Calculated properties

With PBE+D3(BJ), we obtain for ordered W0.5Mo0.5PCl (space group P3m1) a lattice constant a of 3.124 Å and a c of 12.37 Å. With PBE, we obtain for HfTi2Si3C6 (space group Cm) a lattice constant a of 5.601 Å, a cell parameter along the b axis of 9.705 Å, a c of 5.762 Å, a theoretical density of 4.824 g/cm3, an average nearest-neighbor distance of 1.953 Å and a cell angle beta (conventional cell) of 108.8 degrees. Calculations on Ge7Si5 (space group Cm) with PBE yield a lattice constant a of 17.33 Å, a cell parameter along the b axis of 3.990 Å, a c of 7.983 Å and a cell angle beta (conventional cell) of 103.3 degrees. Calculations on ordered NbWS3.5Se0.5 (space group Pm) with PBE+D3(BJ) yield a lattice constant a of 5.623 Å, a cell parameter along the b axis of 3.241 Å, a c of 12.03 Å, a theoretical density of 6.489 g/cm3, an average nearest-neighbor distance of 2.430 Å and a cell angle beta (conventional cell) of 90.32 degrees. With PBE, we obtain for ScAlAs2 (space group R-3m) a lattice constant a of 3.806 Å and a c of 18.83 Å. Calculations on SnHgSeTe (space group Pm) (under -1.6% of biaxial strain in the (100) plane ({100} on the underlying tetragonal axes)) with rVV10 yield a lattice constant a of 4.429 Å, a cell parameter along the b axis of 4.261 Å and a c of 12.33 Å. With PBEsol, we obtain for substitutional Hf on the Zr site in ordered Zr0.5Ti0.5O2 (space group P2/c) (1 in 6) a lattice constant a of 5.471 Å, a cell parameter along the b axis of 5.487 Å, a c of 5.753 Å, an average distance from the dopant site to its 6 nearest neighbors of 2.065 Å and a change in cell volume per atom of -0.163 %. With LDA, we obtain for substitutional Mg on the Zn site in ordered Cd0.5Zn0.5Se (space group R3m) (1 in 7) a lattice constant a of 4.108 Å, a c of 20.27 Å, an average distance from the dopant site to its 4 nearest neighbors of 2.566 Å and a change in cell volume per atom of 1.129 %.